First-principles data

PBEsol predicts that rhombohedral ScAlO₃ (R3c) (+3% (0001) biaxial strain) has a static k value of 18.2.
PW91 gives monoclinic Pb₈S₃Se₅ (C2/m) a ΔH_f of -0.64 eV atom⁻¹.